DFT results

formula  functional  net adsorbate charge (Bader partitioning of the electron density) [e]  work-function difference between the surface with and without the adsorbate, one adsorbate per 1.16 nm² [eV]  ω_max of the adsorbate (harmonic) [1/cm]
Rh(100) with adsorbed Rh(CH2CHCH2)2  rev-vdW-DF2  -0.26  -1.04  3088